DFT results

When the (100) surface of CoNi4Cu5 (C2/m) (12.4 Å film) is calculated with HISS, the calculated band gap is 0.0 eV. When a (110) film of MnAu8Cu2 (about 8 Å thick (on the ordered crystal's own axes), with Ag for the outermost Au) is calculated with r²SCAN, the work function is 4.5 eV.